Calculated properties

ωB97X-D3(BJ) predicts that the gas-phase abstraction from the zirconium complex Zr(N(CH3)2)4 by OH, yielding Zr(CH3NCH2)(N(CH3)2)3 and H2O has a net atomic charge of Zr in the first product by Hirshfeld partitioning of 0.63 e, a d(O–H) of the new bond in the second product of 0.96 angstrom, a Mayer bond order (MBO) of the newly formed O–H bond in the second product of 1.00 and a Hirshfeld charge of the oxygen atom in the second product of -0.33 e.